Computed values

Y6AlTe5 in C2/m
functional: r²SCAN+rVV10
remark: metallic, and in good metals electrons carry most of the heat
bulk over shear modulus: 1.77
longitudinal sound speed: 4.35 km/s
transverse sound speed: 2.47 km/s
mean sound speed: 2.75 km/s
Debye temperature: 266 K
minimum lattice thermal conductivity: 0.55 W/(m K)

Ba3Sb2O7 in I4/mmm
functional: DFT (r2SCAN)
remark: metallic, and in good metals electrons carry most of the heat
bulk over shear modulus: 2.02
longitudinal sound speed: 5.39 km/s
transverse sound speed: 2.94 km/s
mean sound speed: 3.28 km/s
Debye temperature: 384 K
minimum lattice thermal conductivity: 0.97 W/(m K)

Y3Ni8Rh in R-3m, No. 166
functional: DFT (r2SCAN)
remark: metallic, and in good metals electrons carry most of the heat
bulk over shear modulus: 2.54
longitudinal sound speed: 5.29 km/s
transverse sound speed: 2.68 km/s
mean sound speed: 3.01 km/s
Debye temperature: 368 K
minimum lattice thermal conductivity: 1.0 W/(m K)

Na3BS3 in C2/c, No. 15
functional: DFT (r2SCAN)
bulk over shear modulus: 1.44
longitudinal sound speed: 4.63 km/s
transverse sound speed: 2.78 km/s
mean sound speed: 3.07 km/s
Debye temperature: 334 K
minimum lattice thermal conductivity: 0.76 W/(m K)

CaInTe2 in P4/mmm
functional: r²SCAN+rVV10
remark: metallic, and in good metals electrons carry most of the heat
bulk over shear modulus: 2.19
longitudinal sound speed: 3.61 km/s
transverse sound speed: 1.93 km/s
mean sound speed: 2.15 km/s
Debye temperature: 204 K
minimum lattice thermal conductivity: 0.42 W/(m K)

Sc2ZnGa3 in Fmmm, No. 69
functional: DFT (r2SCAN)
remark: metallic, and in good metals electrons carry most of the heat
bulk over shear modulus: 1.37
longitudinal sound speed: 5.57 km/s
transverse sound speed: 3.39 km/s
mean sound speed: 3.75 km/s
Debye temperature: 431 K
minimum lattice thermal conductivity: 1.0 W/(m K)

CoNi2Rh in Ama2
functional: DFT (r2SCAN)
remark: metallic, and in good metals electrons carry most of the heat
bulk over shear modulus: 2.70
longitudinal sound speed: 5.83 km/s
transverse sound speed: 2.90 km/s
mean sound speed: 3.26 km/s
Debye temperature: 429 K
minimum lattice thermal conductivity: 1.3 W/(m K)

Ca3BiMn4O12 in Pm, No. 6
functional: r²SCAN+U
remark: metallic, and in good metals electrons carry most of the heat
bulk over shear modulus: 2.06
longitudinal sound speed: 7.19 km/s
transverse sound speed: 3.90 km/s
mean sound speed: 4.35 km/s
Debye temperature: 586 K
minimum lattice thermal conductivity: 1.7 W/(m K)

Sc4GeSeS2 in P2/m
functional: DFT (r2SCAN)
remark: metallic, and in good metals electrons carry most of the heat
bulk over shear modulus: 1.49
longitudinal sound speed: 6.37 km/s
transverse sound speed: 3.79 km/s
mean sound speed: 4.20 km/s
Debye temperature: 467 K
minimum lattice thermal conductivity: 1.1 W/(m K)

Co5Sn7 in I4mm
functional: DFT (r2SCAN)
remark: metallic, and in good metals electrons carry most of the heat
bulk over shear modulus: 1.50
longitudinal sound speed: 4.59 km/s
transverse sound speed: 2.73 km/s
mean sound speed: 3.02 km/s
Debye temperature: 345 K
minimum lattice thermal conductivity: 0.82 W/(m K)

HfSn(PO4)2 in C2/m, No. 12
functional: DFT (r2SCAN)
bulk over shear modulus: 1.70
longitudinal sound speed: 4.96 km/s
transverse sound speed: 2.85 km/s
mean sound speed: 3.16 km/s
Debye temperature: 392 K
minimum lattice thermal conductivity: 1.0 W/(m K)

LaSe2F in P-1, No. 2
functional: DFT (r2SCAN)
bulk over shear modulus: 2.22
longitudinal sound speed: 3.72 km/s
transverse sound speed: 1.97 km/s
mean sound speed: 2.21 km/s
Debye temperature: 228 K
minimum lattice thermal conductivity: 0.51 W/(m K)